Computed values

compound  symmetry  system  method  remark  result
HfRh₂Ga  P4/mmm  -  r²SCAN+SOC  -  density of states within about 0.4 eV of the Fermi level 0.447 states/eV per atom
V₇Zn  R3̄m  -  DFT (r2SCAN)  -  lattice constant a 8.541 Å; lattice constant c 10.11 Å
Pt₄Ni₃Ga  I4/mmm  -  DFT (r2SCAN)  -  magnetic moment 0.44 μB per atom
ZnSbI  Cmcm  neutral iodine-on-zinc antisite defect, periodic cell with 30 atoms  r²SCAN+D3(BJ)  doubtful  net spin moment of the cell 0.252 μB; largest spin moment on one atom 0.042 μB
NiSi₂  -  thin film exposing the (311) face, with a thickness of about 15 Å  HISS  -  computed band gap 0.00 eV
Y₂Pd₆B  Fm3̄m  neutral palladium-on-yttrium antisite defect, periodic cell with 36 atoms  hybrid DFT (HSE06)  -  density of states within about 0.4 eV of the Fermi level 0.353 states/eV per atom
ordered PbS₀.₅Se₀.₂₅Te₀.₂₅ (100) surface  C2/m  slab thickness = 14.0 Å  HSE06@PBE  -  ionization energy 5.70 eV
ordered InGaS₀.₅Te₂.₅ (010) surface  Cm  slab thickness = 8.3 Å  DFT (PBEsol)  -  surface energy 0.29 J/m²